First-principles data

formula, system, theory, remark, result
a free-standing (001) film of 8 cation layers cut from tetragonal (P42/nmc) HfO2, "indexed on a 3.6 × 3.6 × 5.2 Å cell, in-plane lattice relaxed, with areas as cut, bare", r²SCAN+rVV10, "not checked against measurements; the film left that phase as it relaxed, and what it became depends on the search", lower principal in-plane strain from the bulk's lattice (positive if tensile) -6.10 %; higher principal in-plane strain from the bulk's lattice (positive if tensile) 7.32 %; energy gained by relaxing the in-plane lattice 113.6 meV per cation
gas-phase reaction Zn(GeH3)Cl → ZnCl + GeH3, -, PBE0-D3(BJ), -, "Zn-Ge bond distance to the departing ligand in the reactant complex 2.352 angstrom; total Wiberg-Mayer bond index to the leaving ligand 0.74; relaxed force constant of the dissociating bond 143 N/m; q_Bader(leaving ligand) in the reactant -0.06 e; vertical bond dissociation energy, electronic energy only 291 kJ mol⁻¹"